Formula & Case & Theory & ⟨d(Ge-Ge)⟩ to the surface before the kick [Å] & Ge–Cl distance inside the group before the recoil kick [Å] & net charge of the group from Bader analysis before the impulse [e] \\
\hline
Cl-passivated Ge(111) (one Cl per top-layer Ge) & recoil ejection of GeCl from the surface, center-of-mass impulse on GeCl along the outward normal, with its Ge atom 2.16 Å below the highest atom and 3 Ge-Ge bonds to the substrate, cell area 1.25 nm², T = 0 K & r2SCAN meta-GGA & 2.44 & 2.16 & 0.00 \\